Calculated properties

Compound  Case  Functional  Remark  Electronic energy difference (triplet minus singlet) [eV]
gaseous Rh(MeCp)(CO)  name: carbonyl(methylcyclopentadienyl)rhodium  ωB97M-V//ωB97X-D3(BJ)  a ground state's spin is unsure  0.13
gaseous Hf(NCO)2  name: bis(isocyanato)hafnium  B2GP-PLYP-D3(BJ)//ωB97X-D3(BJ)  -  0.54